Relaxed structures from a DFT study of N on O's site near the interface of amorphous SiO2 on amorphous InGaZnO4

They can include metastable forms and reference structures, such as a clean host or a free molecule. Learned potentials proposed many of the starting structures, and made any amorphous part.

A periodic cell (Ga20In20NO149Si35Zn20, charge +3, net moment 2 μB), relaxed in HSE06:
245
Lattice="11 0 0 0 11 0 0 0 26.3236" pbc="T T T"
Si 9.282 10.08 0.111
O 7.595 9.977 0.245
O 4.633 10.349 0.214
O 6.684 1.899 0.264
O 9.755 0.552 0.359
Zn 8.839 2.15 0.432
O 4.63 3.774 0.484
O 1.604 7.484 0.521
Zn 0.49 5.823 0.573
Ga 6.227 0.185 0.696
O 2.102 2.526 0.674
O 1.976 10.433 0.777
In 5.433 5.783 0.938
O 9.6 6.013 1.067
O 6.798 7.355 1.093
O 10.012 9.064 1.164
Zn 2.991 3.907 1.908
Ga 0.924 8.796 1.87
O 9.111 3.187 2.05
In 8.732 7.587 1.967
In 1.832 1.035 2.145
O 1.077 4.764 2.193
O 6.05 10.912 2.484
Zn 4.547 9.492 2.597
O 4.318 5.436 2.666
Ga 10.693 3.646 2.821
O 2.655 8.53 2.822
O 10.923 7.542 3.088
O 0.691 10.326 3.128
O 6.055 2.928 3.211
O 3.454 0.004 3.277
Zn 7.882 2.44 3.271
O 3.167 2.577 3.344
O 0.496 2.092 3.395
Zn 3.651 7.063 3.687
O 8.171 8.623 3.687
Ga 5.538 4.571 3.827
In 4.987 1.295 3.912
O 7.005 5.676 3.91
Zn 0.782 5.955 3.878
Zn 7.358 10.358 3.865
O 5.129 8.313 4.136
Ga 2.206 9.922 4.135
O 8.525 0.901 4.243
O 10.292 4.561 4.439
In 10.604 0.657 4.662
Zn 6.825 7.47 4.787
In 9.961 8.226 4.813
O 2.405 6.24 4.923
Ga 2.451 2.287 5.025
O 6.086 0.023 5.26
In 8.386 4.963 5.322
O 1.733 0.618 5.378
O 4.757 4.705 5.493
O 2.657 9.098 5.686
O 4.196 2.019 5.801
O 7.207 3.266 5.781
O 8.605 6.971 5.836
O 10.627 9.88 5.761
Zn 5.006 9.39 5.855
O 1.765 3.659 6.049
O 0.208 7.043 6.107
Ga 3.075 4.987 6.244
O 10.04 1.889 6.322
Zn 10.813 3.673 6.269
In 7.834 1.301 6.367
Ga 1.929 7.58 6.444
Ga 5.554 3.563 6.774
O 6.173 7.99 6.815
In 1.898 10.53 7.217
O 9.363 4.79 7.277
O 8.106 10.479 7.343
Ga 4.419 1 7.362
O 3.161 6.481 7.38
Ga 9.971 6.638 7.459
O 4.274 10.193 7.528
Zn 9.96 9.86 7.594
O 5.977 1.861 7.719
Ga 7.475 8.808 7.838
O 3.823 3.941 7.864
Zn 5.202 6.688 7.916
O 6.325 4.888 7.957
O 1.607 8.641 8.144
O 2.761 1.248 8.164
Zn 10.295 1.688 8.326
O 9.178 8.128 8.252
O 8.38 2.214 8.475
O 0.25 10.998 8.464
Ga 2.404 2.975 8.594
Ga 7.909 4.032 8.588
O 0.369 6.133 8.714
O 0.565 3.226 8.757
In 2.242 6.983 9.341
Ga 6.689 1.491 9.495
O 4.359 7.68 9.468
O 6.82 9.131 9.548
Ga 10.784 4.673 9.622
In 4.719 9.679 9.613
Zn 4.936 4.284 9.731
O 8.944 4.878 9.891
Zn 0.886 9.664 9.939
O 5.036 0.671 9.991
O 6.601 3.259 10.126
O 3.194 3.02 10.324
O 3.435 5.632 10.537
O 6.235 5.958 10.728
O 2.8 10.124 10.724
In 8.297 9.694 10.848
O 7.625 0.725 10.938
O 10.267 10.296 10.878
O 1.327 7.97 11.038
In 3.243 1.105 11.081
Ga 7.985 5.841 11.171
Ga 4.746 6.839 11.205
O 0.519 4.94 11.308
O 9.813 2.438 11.477
Zn 2.381 4.307 11.508
O 8.989 7.284 11.666
Ga 10.616 0.826 11.858
In 7.787 2.624 11.868
O 1.335 1.491 12.017
O 4.715 8.523 12.082
In 0.099 6.865 12.314
Zn 10.574 3.789 12.625
O 7.859 4.627 12.581
In 2.643 8.867 12.552
O 7.497 9.49 12.803
O 5.857 2.644 12.975
O 4.492 5.81 13.06
O 3.709 1.23 13.223
O 2.117 6.86 13.372
O 2.483 4.155 13.486
Zn 8.523 7.932 13.499
O 9.999 10.975 13.468
In 6.079 4.611 13.582
Ga 5.749 9.137 13.551
Zn 7.972 0.162 13.691
O 10.345 5.421 13.69
O 10.412 8.333 13.714
O 1.458 10.045 13.725
Si 5.151 1.507 13.888
Si 3.058 5.645 13.858
O 5.949 0.108 14.039
In 1.869 1.992 13.986
O 8.279 2.029 14.035
Si 10.934 9.8 14.146
O 10.889 2.626 14.199
O 6.698 7.684 14.405
O 4.149 9.025 14.606
Si 9.505 2.441 15.024
Si 9.819 5.372 15.202
O 4.953 2.274 15.366
O 8.672 6.52 15.392
O 6.324 5.23 15.471
O 3.399 5.716 15.466
O 9.203 3.934 15.621
Si 7.062 6.631 15.592
O 10.651 9.944 15.747
O 1.998 1.57 15.925
O 9.629 1.352 16.215
O 0.029 5.803 16.173
Si 4.089 9.295 16.168
O 8.14 10.209 16.571
O 5.521 9.815 16.705
O 2.871 10.156 16.717
Si 9.673 10.804 16.679
Si 5.185 1.942 16.909
Si 3.425 6.142 16.986
O 4.054 7.801 17.037
Si 2.506 0.703 17.13
O 6.564 1.192 17.138
O 6.756 7.263 17.063
Si 6.782 10.597 17.345
O 3.944 1.32 17.665
O 2.097 5.694 17.716
Si 0.455 5.773 17.703
O 5.456 3.389 17.904
O 4.677 5.808 17.99
Si 5.467 7.231 17.987
O 10.138 10.662 18.207
O 1.527 0.732 18.394
O 10.746 4.547 18.451
O 0.173 7.173 18.46
O 6.758 10.333 18.927
Si 0.071 0.648 19.086
O 10.28 2.05 19.106
N 5.48 3.329 19.136
O 5.785 7.962 19.355
O 2.44 8.126 19.616
Si 10.463 3.532 19.68
Si 0.963 7.463 19.839
Si 5.906 9.489 20.004
O 4.34 9.87 20.163
O 3.17 4.193 20.374
O 9.173 3.991 20.547
O 0.272 0.103 20.578
O 0.758 3.483 20.635
O 1.212 6.048 20.565
Si 4.714 4.036 20.675
O 0.104 8.478 20.725
Si 3.273 8.841 20.824
O 5.383 5.473 20.852
Si 1.762 4.634 21.08
O 6.597 9.649 21.419
Si 0.622 9.822 21.48
O 4.019 7.672 21.681
O 2.222 9.666 21.721
O 5.087 2.972 21.782
Si 8.859 3.989 22.141
Si 5.027 6.484 22.102
O 7.595 3.033 22.438
O 6.436 7.083 22.529
O 1.936 4.757 22.659
O 8.514 5.484 22.658
O 6.075 0.857 22.826
O 8.912 8.099 22.779
Si 6.168 2.451 22.91
O 10.192 3.538 22.922
O 10.867 9.925 22.877
Si 6.737 10.383 22.877
Si 7.913 6.894 23.142
O 8.329 10.633 23.08
O 4.368 5.525 23.242
Si 9.424 9.504 23.431
Si 2.931 5.052 23.886
O 6.089 9.491 24.026
O 5.767 2.978 24.384
Si 10.564 3.512 24.503
O 0.705 2.397 24.749
O 2.963 3.663 24.719
O 2.443 6.337 24.737
O 7.715 6.854 24.756
O 9.568 9.357 25.015
O 2.928 0.905 25.109
O 2.856 9.078 25.086
O 9.112 3.232 25.211
O 10.894 4.976 25.151
Si 2.201 2.361 25.384
In 8.728 5.276 25.74
Si 2.813 7.575 25.729
In 6.341 8.365 25.661
Si 3.091 10.476 25.915
Si 5.923 3.238 25.988
O 4.376 7.292 26.201
O 6.866 4.551 26.262

A periodic cell (Ga20In20NO149Si35Zn20, charge +5), relaxed in HSE06:
245
Lattice="11 0 0 0 11 0 0 0 26.3236" pbc="T T T"
O 6.657 1.879 0.237
Si 9.314 10.072 0.162
O 4.51 10.392 0.184
O 7.647 10.037 0.251
Zn 8.719 2.134 0.512
O 4.55 3.695 0.535
Zn 0.484 5.746 0.541
O 1.638 7.407 0.546
Ga 6.2 0.164 0.631
O 9.872 0.544 0.589
O 1.916 2.356 0.597
O 1.856 10.291 0.649
In 5.369 5.774 0.917
O 6.805 7.331 1.027
O 9.589 5.932 1.117
O 10.003 8.995 1.163
In 0.817 0.816 1.589
Zn 2.861 3.57 1.88
Ga 0.968 8.655 1.894
In 8.691 7.529 1.95
O 9.004 3.143 2.135
Zn 4.175 9.844 2.119
O 1.051 4.671 2.159
O 5.96 10.874 2.409
O 4.388 5.587 2.691
Ga 10.617 3.649 2.817
O 2.759 8.638 2.792
O 3.323 0.252 3.145
O 0.004 7.474 3.092
O 0.61 10.23 3.09
O 0.353 1.999 3.222
O 6.058 2.92 3.199
Zn 7.86 2.434 3.49
O 3.371 2.989 3.628
Zn 3.701 7.155 3.656
O 8.187 8.585 3.677
Ga 5.427 4.532 3.812
Zn 0.861 5.872 3.84
Zn 7.241 10.269 3.812
In 4.929 1.316 3.855
O 6.981 5.647 4.002
Ga 2.217 10.143 4.072
O 8.447 0.796 4.369
O 5.255 8.172 4.413
O 10.348 4.531 4.466
In 10.599 0.688 4.69
In 10.023 8.258 4.762
O 2.44 6.286 4.909
Zn 6.893 7.387 4.924
Ga 2.6 2.324 5.136
O 5.845 10.758 5.115
O 1.744 0.687 5.355
In 8.436 4.93 5.371
O 4.821 4.717 5.539
O 2.716 9.163 5.595
O 7.298 3.194 5.684
O 8.586 6.995 5.757
O 10.696 9.896 5.756
O 4.322 1.958 5.901
Zn 4.861 9.29 5.934
O 0.212 7.079 6.101
O 1.874 3.662 6.224
Ga 3.15 5.048 6.234
Zn 10.909 3.721 6.348
O 10.144 1.918 6.358
Ga 1.969 7.619 6.402
In 8.024 1.367 6.496
Ga 5.619 3.514 6.747
O 6.232 7.977 6.879
In 1.918 10.557 7.194
O 9.47 4.851 7.26
O 8.157 10.476 7.327
O 3.21 6.518 7.363
Ga 10.101 6.646 7.539
Ga 4.514 0.98 7.558
Zn 10.018 9.845 7.592
O 4.332 10.15 7.566
O 6.142 1.819 7.685
O 6.492 4.881 7.815
O 3.971 3.939 7.933
Ga 7.523 8.841 7.899
Zn 5.336 6.595 8.029
O 2.771 1.264 8.135
O 1.652 8.651 8.071
O 9.225 8.121 8.23
Zn 10.399 1.7 8.423
O 8.494 2.255 8.53
Ga 2.451 3.019 8.533
O 0.295 10.985 8.481
Ga 7.916 4.044 8.687
O 0.611 3.255 8.776
O 0.457 6.138 8.754
In 2.314 7.028 9.335
Ga 6.75 1.491 9.501
O 4.409 7.669 9.468
O 6.877 9.174 9.598
Ga 10.828 4.686 9.663
In 4.779 9.654 9.716
O 5.001 0.722 9.781
Zn 4.892 4.218 9.794
O 8.992 4.944 9.895
Zn 0.912 9.701 9.994
O 6.621 3.274 10.105
O 3.191 3.03 10.315
O 3.46 5.637 10.556
O 6.279 6.009 10.592
O 2.863 10.136 10.748
O 10.277 10.354 10.881
O 7.575 0.725 10.97
O 1.368 8.008 11.032
In 8.334 9.691 10.958
In 3.225 1.126 11.072
Ga 7.993 5.887 11.179
Ga 4.791 6.809 11.234
O 0.539 4.963 11.342
O 9.795 2.466 11.481
Zn 2.39 4.316 11.525
O 8.988 7.343 11.674
Ga 10.612 0.865 11.899
In 7.777 2.619 11.925
O 1.333 1.525 12.007
O 4.775 8.535 12.061
In 0.138 6.9 12.324
Zn 10.551 3.826 12.636
O 7.828 4.654 12.562
In 2.693 8.877 12.604
O 7.537 9.51 12.898
O 5.858 2.667 13.008
O 4.557 5.809 13.06
O 3.716 1.244 13.194
O 2.173 6.866 13.361
O 2.53 4.166 13.492
O 10.002 10.996 13.486
Zn 8.561 7.92 13.56
Ga 5.784 9.126 13.581
In 6.121 4.605 13.69
O 10.329 5.47 13.68
O 10.449 8.355 13.715
O 1.47 10.073 13.718
Zn 7.978 0.168 13.852
Si 5.139 1.518 13.904
Si 3.114 5.653 13.864
In 1.877 2.019 13.981
O 5.941 0.126 14.062
O 8.286 2.061 14.063
O 10.895 2.657 14.184
Si 10.951 9.826 14.163
O 6.71 7.648 14.417
O 4.171 8.99 14.593
Si 9.526 2.479 15.041
Si 9.858 5.409 15.214
O 4.904 2.284 15.382
O 8.718 6.565 15.425
O 3.468 5.717 15.466
O 9.229 3.975 15.624
O 6.391 5.229 15.561
Si 7.107 6.649 15.642
O 10.63 9.959 15.757
O 1.951 1.494 15.889
O 9.654 1.383 16.218
O 0.099 5.812 16.151
Si 4.089 9.264 16.164
O 8.091 10.299 16.506
O 5.491 9.867 16.693
O 2.794 10.043 16.65
Si 9.647 10.832 16.679
Si 5.098 1.897 16.922
Si 3.485 6.123 16.998
Si 2.434 0.587 17.074
O 6.8 7.317 17.092
O 4.104 7.785 17.05
O 6.518 1.254 17.203
Si 6.753 10.644 17.352
O 3.893 1.143 17.602
O 2.149 5.679 17.714
Si 0.506 5.781 17.692
O 4.751 5.793 17.991
Si 5.512 7.232 18.018
O 4.898 3.261 18.13
O 10.045 10.666 18.221
O 1.469 0.628 18.341
O 10.764 4.571 18.434
O 0.227 7.188 18.432
O 6.768 10.319 18.921
O 10.297 2.067 19.049
Si 0.029 0.638 19.068
N 5.504 3.204 19.188
O 5.809 7.953 19.394
Si 10.457 3.539 19.646
O 2.467 8.109 19.636
Si 0.972 7.479 19.835
Si 5.926 9.49 20.021
O 4.361 9.866 20.18
O 3.154 4.286 20.352
O 9.141 3.962 20.496
O 0.251 0.138 20.57
O 0.736 3.497 20.626
O 1.161 6.074 20.596
Si 4.695 4.075 20.667
O 0.106 8.517 20.69
Si 3.286 8.844 20.838
O 5.413 5.487 20.906
Si 1.736 4.655 21.066
O 6.611 9.651 21.446
Si 0.63 9.852 21.451
O 4.021 7.684 21.726
O 2.226 9.693 21.706
O 4.97 2.991 21.803
Si 8.791 4.023 22.075
Si 5.019 6.49 22.148
O 7.482 3.148 22.429
O 8.526 5.559 22.518
O 1.903 4.72 22.654
O 6.403 7.108 22.655
O 6.063 0.889 22.795
O 8.893 8.17 22.832
Si 6.087 2.486 22.893
O 10.071 3.53 22.918
O 10.885 9.957 22.857
Si 6.75 10.431 22.878
Si 7.939 6.912 23.126
O 8.338 10.703 23.084
O 4.335 5.516 23.271
Si 9.443 9.584 23.426
Si 2.898 5.003 23.873
O 6.121 9.595 24.098
O 5.674 2.953 24.393
Si 10.472 3.46 24.479
O 0.615 2.332 24.661
O 2.903 3.608 24.718
O 2.388 6.254 24.766
O 7.804 6.814 24.754
O 2.808 0.836 24.994
O 2.83 8.999 25.009
O 9.651 9.527 25.02
O 10.817 4.91 25.157
Si 2.108 2.3 25.293
O 9.064 3.142 25.263
In 6.403 8.287 25.573
Si 2.805 7.513 25.696
In 8.683 5.207 25.787
Si 2.985 10.424 25.793
Si 5.838 3.209 25.989
O 4.382 7.276 26.136
O 6.775 4.533 26.248

A periodic cell (Ga20In20NO149Si35Zn20, charge +5), relaxed in HSE06:
245
Lattice="11 0 0 0 11 0 0 0 26.3236" pbc="T T T"
O 6.861 4.561 0.019
Si 9.295 10.084 0.1
O 4.638 10.401 0.21
O 9.799 0.555 0.28
O 6.7 1.915 0.315
O 7.613 10.002 0.29
Zn 8.869 2.135 0.426
O 4.603 3.79 0.503
O 1.643 7.477 0.508
Zn 0.526 5.829 0.619
Ga 6.228 0.202 0.727
O 2.046 2.531 0.657
O 1.981 10.443 0.774
In 5.458 5.807 1.022
O 9.653 6.008 1.137
O 6.871 7.337 1.122
O 10.047 9.07 1.137
Zn 2.984 3.914 1.913
Ga 0.93 8.82 1.872
O 9.125 3.194 2.025
In 8.793 7.607 2.008
In 1.822 1.045 2.152
O 1.093 4.769 2.218
O 6.029 10.912 2.503
Zn 4.523 9.503 2.613
O 4.303 5.443 2.695
Ga 10.695 3.656 2.827
O 2.633 8.539 2.825
O 10.913 7.564 3.099
O 0.673 10.346 3.118
Zn 7.873 2.452 3.233
O 6.045 2.934 3.218
O 3.434 0.01 3.287
O 3.153 2.578 3.332
O 0.497 2.108 3.416
Zn 3.624 7.074 3.702
O 8.173 8.643 3.7
In 4.971 1.301 3.917
Ga 5.524 4.569 3.851
O 6.988 5.681 3.894
Zn 0.757 5.966 3.899
Zn 7.348 10.368 3.868
O 5.111 8.318 4.124
Ga 2.178 9.939 4.145
O 8.509 0.92 4.218
O 10.281 4.566 4.441
In 10.578 0.667 4.66
Zn 6.812 7.477 4.766
In 9.952 8.239 4.837
O 2.386 6.236 4.935
Ga 2.419 2.282 5.007
O 6.081 0.038 5.267
In 8.374 4.979 5.303
O 1.706 0.614 5.372
O 4.738 4.711 5.509
O 2.631 9.092 5.684
O 4.157 2.01 5.791
O 7.188 3.296 5.805
O 8.588 6.983 5.838
Zn 4.989 9.391 5.839
O 10.631 9.892 5.769
O 1.742 3.637 6.075
O 0.197 7.043 6.113
Ga 3.047 4.979 6.239
In 7.793 1.303 6.343
O 9.991 1.88 6.324
Zn 10.781 3.658 6.282
Ga 1.919 7.576 6.453
Ga 5.531 3.569 6.781
O 6.15 7.976 6.775
In 1.853 10.516 7.205
Ga 4.386 0.982 7.347
O 9.337 4.802 7.262
O 8.075 10.482 7.339
O 3.16 6.472 7.384
Ga 9.97 6.638 7.469
O 4.263 10.172 7.513
Zn 9.926 9.875 7.582
O 5.932 1.873 7.696
Ga 7.46 8.786 7.783
O 3.78 3.913 7.855
Zn 5.192 6.661 7.868
O 6.287 4.906 7.985
O 2.727 1.217 8.157
O 9.168 8.133 8.248
O 1.623 8.621 8.158
Zn 10.227 1.669 8.332
O 8.32 2.234 8.474
Ga 2.316 2.95 8.511
Ga 7.897 4.059 8.523
O 0.217 10.993 8.464
O 0.492 3.216 8.702
O 0.381 6.115 8.708
In 2.274 6.939 9.339
Ga 6.637 1.516 9.458
O 4.435 7.597 9.508
O 6.799 9.071 9.498
Ga 10.774 4.662 9.611
In 4.713 9.638 9.575
Zn 4.766 4.114 9.706
O 8.925 4.883 9.841
O 5.001 0.65 9.935
Zn 0.865 9.602 9.898
O 6.5 3.275 10.145
O 3.07 2.999 10.274
O 3.48 5.561 10.555
In 8.301 9.703 10.71
O 2.785 10.075 10.663
O 7.582 0.705 10.873
O 10.269 10.246 10.871
In 3.182 1.068 10.975
O 1.354 7.916 11.02
Ga 8.133 5.785 11.235
O 0.472 4.899 11.316
Ga 4.74 6.801 11.262
O 9.779 2.376 11.43
O 6.335 5.965 11.402
Zn 2.333 4.279 11.524
O 9.118 7.243 11.646
Ga 10.614 0.796 11.82
In 7.747 2.569 11.826
O 1.323 1.432 11.986
O 4.675 8.521 12.101
In 0.143 6.835 12.34
In 2.614 8.868 12.498
Zn 10.372 3.817 12.598
O 8.119 4.489 12.592
O 7.53 9.464 12.659
O 5.871 2.721 12.998
O 3.694 1.265 13.088
O 4.413 5.859 13.12
In 6.165 4.789 13.346
O 2.067 6.88 13.417
Zn 8.585 7.995 13.394
Zn 8.008 0.129 13.539
O 2.442 4.164 13.514
Ga 5.792 9.14 13.471
O 10.042 10.961 13.466
Si 5.152 1.475 13.729
O 10.361 5.439 13.74
O 10.444 8.325 13.747
O 5.964 0.075 13.787
O 1.508 10.009 13.776
In 1.856 2.026 13.919
Si 3.003 5.658 13.895
O 8.262 1.961 14.048
O 10.857 2.638 14.143
Si 10.969 9.791 14.157
O 6.85 7.786 14.4
O 4.283 9.025 14.706
Si 9.501 2.422 14.981
Si 9.851 5.364 15.241
O 4.913 1.902 15.317
O 6.375 5.307 15.324
O 3.333 5.772 15.513
O 9.208 3.908 15.643
O 8.734 6.499 15.574
Si 7.125 6.684 15.561
O 10.645 9.954 15.764
O 1.864 1.524 15.862
O 9.623 1.388 16.238
O 0.113 5.708 16.193
Si 4.028 9.345 16.211
O 8.079 10.297 16.527
Si 9.658 10.829 16.649
Si 5.038 1.225 16.726
O 2.782 10.167 16.743
O 5.335 10.424 16.691
Si 3.432 6.119 17.032
O 6.741 7.348 17.029
Si 2.351 0.729 17.114
O 4.12 7.896 17.143
O 6.516 1.337 17.408
Si 6.859 10.718 17.446
O 3.784 1.383 17.666
O 7.748 3.944 17.709
Si 0.483 5.761 17.728
O 2.129 5.708 17.831
O 4.746 5.769 17.936
Si 5.498 7.209 18
O 9.989 10.688 18.219
O 1.377 0.744 18.379
N 7.748 3.138 18.402
O 0.145 7.168 18.447
O 10.718 4.56 18.49
O 6.783 10.196 18.93
Si 10.937 0.665 19.091
O 10.162 2.092 19.091
O 5.812 7.874 19.416
O 2.393 8.076 19.646
Si 10.438 3.545 19.713
Si 0.886 7.477 19.846
Si 5.883 9.417 20.029
O 4.32 9.835 20.057
O 9.095 3.978 20.526
O 0.128 0.169 20.596
O 1.04 6.071 20.626
O 0.698 3.466 20.686
O 3.077 4.276 20.686
O 0.043 8.551 20.67
Si 3.208 8.901 20.782
O 5.369 5.522 20.895
Si 1.589 4.684 21.201
Si 4.441 4.328 21.482
O 6.508 9.615 21.46
Si 0.552 9.878 21.459
O 2.169 9.779 21.628
O 3.975 7.79 21.726
O 5.069 2.96 21.907
Si 5.013 6.633 22.049
Si 8.785 3.994 22.147
O 7.588 2.967 22.453
O 8.351 5.492 22.551
O 1.639 4.833 22.795
O 6.324 7.102 22.755
O 8.855 8.082 22.764
O 6.047 0.828 22.893
O 10.139 3.632 22.922
O 4.158 5.329 22.904
O 10.848 9.893 22.882
Si 6.726 10.362 22.916
Si 6.177 2.412 23
O 8.322 10.622 23.019
Si 7.884 6.88 23.199
Si 9.393 9.484 23.421
Si 2.749 5.034 23.925
O 6.136 9.471 24.084
O 5.796 3.001 24.448
Si 10.557 3.55 24.502
O 0.679 2.401 24.686
O 2.931 3.651 24.7
O 2.62 6.406 24.695
O 7.781 6.814 24.806
O 9.502 9.331 25.001
O 2.904 0.911 25.089
O 2.897 9.098 25.09
O 9.111 3.268 25.218
O 10.953 4.978 25.182
Si 2.148 2.339 25.38
In 6.404 8.37 25.73
Si 2.88 7.619 25.769
In 8.738 5.258 25.863
Si 3.101 10.501 25.92
Si 5.921 3.25 26.064
O 4.429 7.335 26.267

A periodic cell (Ga20In20NO149Si35Zn20, charge +4, net moment 1 μB), relaxed in HSE06:
245
Lattice="11 0 0 0 11 0 0 0 26.3236" pbc="T T T"
Si 9.31 10.083 0.112
O 4.682 10.358 0.173
O 6.715 1.909 0.329
O 7.627 9.994 0.284
O 9.805 0.55 0.351
Zn 8.873 2.134 0.467
O 4.626 3.777 0.506
O 1.638 7.46 0.49
Zn 0.517 5.809 0.621
Ga 6.247 0.194 0.729
O 2.102 2.517 0.675
O 2.025 10.433 0.775
In 5.453 5.794 0.992
O 9.633 6.002 1.109
O 6.814 7.367 1.141
O 10.05 9.047 1.138
Zn 2.996 3.895 1.935
Ga 0.938 8.781 1.873
In 8.762 7.592 1.975
O 9.109 3.201 2.061
In 1.841 1.023 2.156
O 1.092 4.747 2.217
O 6.035 10.886 2.5
Zn 4.551 9.471 2.632
O 4.311 5.424 2.684
Ga 10.699 3.633 2.836
O 2.657 8.51 2.817
O 10.933 7.531 3.085
O 0.694 10.31 3.113
O 6.037 2.903 3.209
Zn 7.872 2.443 3.271
O 3.455 10.985 3.294
O 0.486 2.069 3.384
O 3.157 2.558 3.365
Zn 3.641 7.047 3.705
O 8.18 8.617 3.684
Ga 5.536 4.546 3.834
In 4.985 1.272 3.941
O 6.998 5.657 3.895
Zn 0.768 5.94 3.904
Zn 7.369 10.346 3.857
O 5.123 8.29 4.147
Ga 2.196 9.907 4.138
O 8.524 0.895 4.219
O 10.305 4.54 4.455
In 10.594 0.647 4.656
Zn 6.827 7.455 4.774
In 9.962 8.213 4.811
O 2.401 6.207 4.934
Ga 2.457 2.252 5.051
O 6.111 0.002 5.263
In 8.389 4.954 5.304
O 1.713 0.591 5.374
O 4.746 4.672 5.492
O 2.644 9.067 5.678
O 4.181 1.964 5.829
O 7.206 3.259 5.761
O 8.6 6.961 5.82
O 10.616 9.869 5.751
Zn 5.011 9.383 5.858
O 1.765 3.61 6.107
O 0.207 7.025 6.096
Ga 3.069 4.962 6.242
In 7.818 1.279 6.343
O 10.01 1.857 6.324
Zn 10.795 3.639 6.302
Ga 1.927 7.555 6.452
Ga 5.558 3.545 6.764
O 6.171 7.972 6.795
In 1.893 10.497 7.208
O 9.348 4.784 7.258
Ga 4.41 0.976 7.439
O 3.177 6.456 7.379
O 8.09 10.476 7.37
Ga 9.978 6.619 7.453
O 4.259 10.159 7.526
Zn 9.945 9.85 7.576
O 5.98 1.863 7.681
Ga 7.475 8.782 7.813
O 3.811 3.897 7.856
O 6.315 4.897 7.944
Zn 5.208 6.649 7.875
O 1.63 8.602 8.144
O 2.72 1.218 8.17
O 9.182 8.112 8.237
Zn 10.249 1.646 8.338
O 0.241 10.971 8.447
O 8.352 2.227 8.478
Ga 2.323 2.959 8.501
Ga 7.893 4.045 8.557
O 0.497 3.211 8.695
O 0.398 6.101 8.684
In 2.278 6.935 9.338
Ga 6.681 1.505 9.45
O 4.443 7.59 9.502
O 6.817 9.062 9.53
Ga 10.776 4.66 9.601
In 4.731 9.625 9.604
Zn 4.778 4.107 9.713
O 4.994 0.669 9.85
O 8.932 4.915 9.831
Zn 0.871 9.607 9.901
O 6.53 3.276 10.116
O 3.081 3.005 10.265
O 3.477 5.558 10.539
O 2.802 10.079 10.659
In 8.312 9.677 10.773
O 10.271 10.267 10.85
O 7.57 0.69 10.882
In 3.178 1.074 10.96
O 1.355 7.931 11.007
Ga 8.128 5.796 11.234
O 0.478 4.911 11.296
Ga 4.735 6.796 11.265
O 9.778 2.389 11.399
O 6.321 5.934 11.356
Zn 2.332 4.28 11.519
O 9.086 7.269 11.659
Ga 10.61 0.812 11.817
In 7.755 2.551 11.851
O 1.32 1.451 11.96
O 4.685 8.536 12.074
In 0.135 6.854 12.325
In 2.624 8.877 12.512
Zn 10.38 3.823 12.588
O 8.117 4.493 12.579
O 7.547 9.46 12.712
O 5.855 2.72 12.96
O 3.685 1.272 13.061
O 4.406 5.869 13.088
In 6.156 4.778 13.329
O 2.07 6.897 13.387
O 10.035 10.967 13.445
O 2.443 4.177 13.501
Zn 8.574 7.961 13.469
Ga 5.773 9.155 13.478
Zn 8.008 0.122 13.605
Si 5.139 1.484 13.717
O 10.401 5.445 13.715
O 10.451 8.34 13.721
O 1.499 10.042 13.746
O 5.954 0.088 13.762
In 1.844 2.024 13.911
Si 3 5.673 13.879
O 8.257 1.969 14.033
O 10.845 2.628 14.108
Si 10.965 9.805 14.143
O 6.758 7.793 14.398
O 4.227 9.077 14.672
Si 9.492 2.449 14.98
Si 9.825 5.382 15.202
O 4.896 1.919 15.291
O 6.311 5.304 15.287
O 8.68 6.534 15.391
O 3.319 5.805 15.488
Si 7.066 6.67 15.533
O 9.201 3.938 15.586
O 10.641 9.953 15.745
O 1.874 1.542 15.851
O 9.66 1.389 16.199
O 0.028 5.806 16.192
Si 4.028 9.382 16.198
O 8.092 10.312 16.509
Si 9.67 10.845 16.641
Si 5.063 1.275 16.718
O 2.778 10.191 16.746
O 5.336 10.433 16.661
Si 3.4 6.163 17.01
O 6.74 7.324 17.01
Si 2.363 0.76 17.113
O 4.125 7.92 17.105
O 6.537 1.351 17.362
Si 6.865 10.753 17.42
O 3.798 1.411 17.649
Si 0.43 5.795 17.721
O 2.081 5.758 17.78
O 4.687 5.795 17.931
Si 5.496 7.198 17.982
O 10.026 10.691 18.2
O 7.268 4.362 18.337
O 1.384 0.797 18.372
O 10.71 4.573 18.468
O 0.122 7.19 18.479
O 6.787 10.201 18.897
N 6.692 3.624 18.981
Si 10.94 0.696 19.084
O 10.134 2.087 19.109
O 5.808 7.882 19.39
O 2.404 8.089 19.648
Si 10.377 3.561 19.68
Si 0.9 7.475 19.86
Si 5.897 9.423 19.998
O 4.335 9.847 20.057
O 0.154 0.161 20.578
O 0.685 3.469 20.621
O 9.137 4.053 20.596
O 1.087 6.073 20.634
O 3.089 4.25 20.654
O 0.066 8.538 20.707
Si 3.226 8.91 20.781
O 5.37 5.54 20.873
Si 1.593 4.65 21.161
Si 4.46 4.322 21.433
O 6.535 9.604 21.43
Si 0.574 9.885 21.455
O 2.191 9.786 21.636
O 4.001 7.806 21.732
O 5.086 2.972 21.912
Si 5.023 6.631 22.04
Si 8.828 3.989 22.184
O 7.612 2.978 22.492
O 8.42 5.468 22.711
O 1.652 4.767 22.765
O 6.348 7.067 22.751
O 8.872 8.083 22.789
O 6.06 0.823 22.859
O 4.16 5.326 22.879
O 10.863 9.916 22.878
Si 6.736 10.357 22.883
Si 6.194 2.408 22.986
O 10.173 3.566 22.954
O 8.33 10.622 23.014
Si 7.899 6.888 23.236
Si 9.412 9.498 23.419
Si 2.755 5.019 23.888
O 6.141 9.463 24.05
O 5.797 2.958 24.451
Si 10.581 3.514 24.526
O 0.707 2.374 24.737
O 2.946 3.658 24.708
O 2.592 6.399 24.652
O 7.772 6.866 24.847
O 9.544 9.371 25.001
O 2.949 0.908 25.097
O 2.897 9.088 25.078
O 10.965 4.958 25.186
O 9.137 3.243 25.253
Si 2.191 2.337 25.394
Si 2.864 7.598 25.736
In 6.361 8.394 25.726
In 8.748 5.255 25.809
Si 3.131 10.485 25.911
Si 5.939 3.237 26.054
O 4.412 7.304 26.229
O 6.871 4.559 26.31
